Computed values

Crystal	Space group	Theory	Cell volume per atom [A^3/atom]
Li<sub>2</sub>SiGe<sub>3</sub>As<sub>6</sub>	P1	HSE06	22.6
AlIn3Br12	C2	PET-OMat-S+D3(BJ) (machine-learned potential)	30.5
MnWTa<sub>2</sub>	Pmma	r2SCAN	15.6
Zr4Ga2BC	P2/m	r2SCAN	17.3